Computed values

Crystal, System, Method, Remark, Adsorption energy (negative if bound) [eV]
HfCl4 adsorbed on α-cristobalite SiO2(101) with 4.9 Cl per nm², "coverage 0.61 per nm², intact", CCSD(T)-corrected RPA+rSE//r2SCAN+rVV10, not checked against measurements, -0.37